When C2H7N4NaO2 (Pnma) is calculated with r2SCAN+rVV10 shifted to the HSE06 gap, the photon energy hν at the 1 per micron onset of direct absorption is 6.36 eV, the calculated energy difference ΔE (absorption onset minus band gap) is 0.00 eV, the photon energy hν at the 10 per micron onset of direct absorption is 6.43 eV, the direct absorption coefficient at 589 nm is 0.00 per μm and the ideal solar cell efficiency for a 0.5 μm thick absorber with direct absorption only is 0.0 %.

We ran r2SCAN+rVV10 shifted to the HSE06 gap on Cs3TbY2S6 (C2/m) (remark: 4f levels left out) and found that its photon energy hν at the 1 per micron onset of direct absorption is 3.62 eV, its calculated energy difference ΔE (absorption onset minus band gap) is 0.58 eV, its photon energy hν at the 10 per micron onset of direct absorption is 3.77 eV, its direct absorption coefficient at 589 nm is 0.00 per μm and its ideal solar cell efficiency for a 0.5 μm thick absorber with direct absorption only is 0.7 %.